With PW91, we obtain for cubic BaTaO3 in #221 a DOS near EF (about ±0.4 eV) of 0.232 states/eV per atom.